When Al3Sc in Pm-3m (L12 structure, in uniaxial strain normal to (100), lateral lattice held) is calculated with PBEsol (remark: past the first instability in r2SCAN), the true axial stress σt under 15% tensile strain is 15.6 GPa, the true axial stress σt under 18% tensile strain is 16.4 GPa, the true axial stress σt under 21% tensile strain is 17.1 GPa, the true axial stress σt under 24% tensile strain is 17.8 GPa, the true axial stress σt under 27% tensile strain is 18.3 GPa and the true axial stress σt under 30% tensile strain is 18.4 GPa.
When the Ir_{Si} defect in zincblende SiGe in F-43m (an ordered alloy, net spin 1 μB at charge 0 and 0 μB at charge -1) is calculated with DD-r2SCAN (remark: the same atoms are lower as another defect; the spin is unsure), the mass-weighted structural difference ΔQ = (Σ mi ΔR_i²)^½ between charge states 0 and -1 is 3.11 amu^½ Å and the maximum atomic displacement between charge states 0 and -1 is 0.14 angstrom.
We ran LC-ωPBE-D3(BJ)/SMD//B3LYP-D4 on the aqueous cleavage of the Si-N bond of Si(OSiH3)(NH2)2-NHSiH3 (a cluster model of silicon oxynitride) by H2PO4⁻ (3 further explicit waters, etchant at 1 mol/L, associative path) (remark: this method missed its lab check; ωB97M-V's Si-N barriers are far below those from measured etch rates) and found that its free energy of activation ΔG_act (25 °C, max. rise from reactants or any prior minimum) is 34.7 kJ/mol and its log10 of the per-bond transition state theory rate in s⁻¹ at 25 °C in 1 M etchant is 6.7.
We ran r2SCAN-D4/SMD//B3LYP-D4 with no outer waters on the aqueous equilibrium [Zr(OH)2(H2O)6]²⁺ + C9H7NO ⇌ [Zr(C9H6NO)(OH)(H2O)4]²⁺ + 3 H2O (ligand, in any protonation state: 8-hydroxyquinolinate) (remark: not checked against measurements, and ωB97M-V/SMD's mean absolute error on binding constants is 9.3 log units) and found that its log_10 K (25 °C) is 6.9.
When Zn at the Σ3 (111)[1-10] symmetric tilt grain boundary (coherent twin) in fcc Rh (substituting for Rh, 3.2 solute atoms per nm²) is calculated with r2SCAN, the nearest-neighbor Zn-Rh distance (shortest) is 2.68 angstrom, the Bader charge of the Zn solute is 0.50 e and the GB expansion along the plane normal, referenced to the clean GB is 0.00 angstrom.
When a Ga atom (bonded to 4 O; to 5 O without the defect; 3.78 Å from the defect) at interstitial H (charge -1; as a hydroxyl; nearest metals Ga at 2.3 Å, Zn at 2.5 Å, In at 2.6 Å, Ga at 3.1 Å and In at 3.1 Å) in amorphous mixed oxide of indium, gallium and zinc in the atomic proportions 2:3:1 is calculated with LAK on r2SCAN geometries (remark: such values missed their lab check; a learned potential made the glass; metals trap two of the electrons, and in HSE06 such forms are almost never as stable as charge +1; includes a lasting rearrangement of the glass), the ⁷¹Ga NMR quadrupolar coupling parameter C_Q is 19.7 MHz.
When the aq. reaction yielding SiH3(NH2) + Si(NH2)(SiH3)2(OP(O)(OH)2) from Si(NH2)(SiH3)2(NHSiH3) + H3PO4 (undissociated molecules at 1 mol/L in pure water, no explicit solvent) is calculated with DLPNO-CCSD(T)/CBS//B3LYP-D4 plus ωB97M-V/SMD solvation (remark: checked against only a few measurements), the Gibbs free energy of reaction at 25 °C is -43.4 kJ/mol.
When the (Hf_{Al} + Y_{Al}) complex in alpha-Al2O3 in R-3c (charge 0, spin 1/2, about C3 symmetry, nucleus: O with 4 Al at 1.86 to 1.99 Å, 3.42 Å from the atom with the most spin, mean of 3 alike) is calculated with DD-PBE0 on HSE06 geometries, the ¹⁷O Fermi contact term is -2.37 MHz, the ¹⁷O anisotropic hfi parameter (A∥ − a)/2 is -0.47 MHz, the e²qQ/h for ¹⁷O is 2.24 MHz and the net spin within the atom's Voronoi cell is 0.007 electrons.
We ran rev-vdW-DF2 on RhCl adsorbed on Al/Rh-terminated RhAl(110) precovered with 6.9 Al(CH3) per nm² (1.01 nm² cell) (remark: an adsorbed state may be short-lived) and found that its nearest surface Al distance from adsorbate Rh is 2.39 angstrom, its shortest Rh-Rh bond length at the adsorbate/surface interface is 2.88 angstrom and its d(Rh–Cl) in the adsorbate is 2.34 angstrom.
When the (Ba_{Hf} + Cu_{i}) complex in baddeleyite-type HfO2 (charge 0, spin 1/2, about C1 symmetry, nucleus: O with 1 Cu at 1.91 Å, 2 Hf at 2.11 to 2.13 Å and 1 Ba at 2.55 Å, 1.91 Å from the atom with the most spin) is calculated with HSE06, the ¹⁷O Fermi contact term is -28.9 MHz, the ¹⁷O anisotropic hfi parameter (A∥ − a)/2 is -16.6 MHz, the e²qQ/h for ¹⁷O is 4.92 MHz, the electric field gradient asymmetry parameter is 0.81, the net spin within the atom's Voronoi cell is 0.092 electrons and the site-projected net spin of s character (PAW sphere) is 0.004 electrons.
We ran HSE06 on r2SCAN geometries on a Ga atom (neighbours O at 1.89, 1.90, 1.92 and 2.31 Å; nearest metal Ga at 2.70 Å; 2.25 Å from the defect) with the most spin in its sphere at an O vacancy holding one H (charge 0; as H on metal; the missing O was bonded to 2 Ga and 1 Zn; nearest metals Zn at 1.7 Å, Ga at 1.8 Å, Ga at 2.2 Å, Zn at 3.8 Å and Zn at 3.8 Å) in amorphous gallium-zinc oxide (2:1 Ga:Zn) (remark: not checked against measurements; a learned potential made the glass; the structure isn't a minimum in HSE06; it may ionize in a larger cell; this method's Ga and In couplings were 30 to 70% too small in two measured radicals; the isotropic part lacks core polarization; this form is never the stable one in HSE06) and found that its ⁶⁹Ga isotropic hyperfine coupling constant is 3387 MHz, its principal value of A(⁶⁹Ga) with the smallest magnitude is 3318 MHz, its intermediate-magnitude principal value of the ⁶⁹Ga hyperfine tensor is 3321 MHz and its largest-magnitude ⁶⁹Ga A-tensor principal component is 3522 MHz.
We ran HSE06 on r2SCAN+rVV10 geometries on P42/nmc tetragonal Hf0.5Zr0.5O2, Ba on 6.25% of cation sites, compensating O vacancies on 3.12% of O sites (clamped to the polar phase's (111) plane at -2% biaxial strain, in its own lowest orientation, one quasi-random Hf15Zr15Ba2O62 cell) (remark: not checked against measurements; the tetragonal cell is distorted, and is tetragonal only on average) and found that its highest occupied state relative to that of the polar Pca2_1 film (anion alignment) is 0.01 eV and its E_CBM − E_CBM(polar Pca21 film), aligned at the anions is 0.04 eV.
When the Re_{Sb} defect in tellurantimony (Sb2Te3) is calculated with DD-RSH-CAM (remark: an unsure finite-size correction; spin-orbit coupling matters here, and is left out; less sure for a partly filled d or f shell; a lower state may be missing; this method missed its lab check), the trap level Et − Ev (0/+1) is 0.19 eV and the donor ionization energy (0/+1) is 0.09 eV.
We ran r2SCAN on the (Mg_{Si} + Ti_{Si}) complex in beta-Si3N4 in P63/m (in its lowest form at each charge) (remark: the supercell may bias an open shell's anisotropy; not checked against measurements) and found that its minimum principal component of the elastic dipole tensor, charge state -1, Fermi level at the valence band maximum (positive for expansion) is 22.6 eV, its intermediate principal value of the force dipole tensor (elastic dipole, positive for dilation of the crystal) in the -1 charge state, EF at the valence band top is 26.1 eV and its elastic dipole tensor, max. principal value (q = -1, EF at VBM, > 0 for expansion) is 31.9 eV.
When the reaction Al(CH2CHCH2)I2* → AlI2* + CH2CHCH2* on Al-terminated NiAl(100) is calculated with RPBE//rev-vdW-DF2, the activation energy from the adsorbed reactant is 0.32 eV and the TS energy vs. gas-phase reactant is -1.91 eV.
When a substitutional vanadium impurity at the B site in c-BAs (in its lowest form at each charge) is calculated with DD-r2SCAN (remark: not checked against measurements), the minimum principal component of the elastic dipole tensor, charge state -1, Fermi level at the valence band maximum (positive for expansion) is 10.9 eV, the intermediate principal value of the force dipole tensor (elastic dipole, positive for dilation of the crystal) in the -1 charge state, EF at the valence band top is 10.9 eV and the elastic dipole tensor, max. principal value (q = -1, EF at VBM, > 0 for expansion) is 11.5 eV.